First-principles data

Calculations on the (110) surface of anti-Ruddlesden-Popper Ba4Bi2O with r²SCAN+rVV10 yield a γ_surf of 0.58 J m⁻².
Calculations on the (1-10) surface of NaAg3Bi2Ni4V6O24 in P-1 with r²SCAN+U (remark: perhaps lowered by a distortion) yield a γ_surf of 0.62 J m⁻².
With DFT-r2SCAN, we obtain for the (01-12) surface of Fe8Co7Ni intermetallic in R3m a γ_surf of 2.63 J m⁻².
Calculations on the (010) surface of mercury beryllium selenide Hg2Be3Se3 in Pmm2 with r²SCAN+rVV10 yield a γ_surf of 0.16 J m⁻².
With r²SCAN+rVV10, we obtain for the (100) surface of lithium zinc telluride Li2ZnTe2 in Fdd2 a γ_surf of 0.38 J m⁻².
With DFT-r2SCAN, we obtain for the (10-12) surface of Sr3(BO3)P in P63/mmc a γ_surf of 0.88 J m⁻².
With DFT-r2SCAN, we obtain for the (112) surface of La2AlO4 in I4/mmm a γ_surf of 0.92 J m⁻².
Calculations on the (01-15) surface of HfTaCN in R-3m with DFT-r2SCAN yield a γ_surf of 1.93 J m⁻².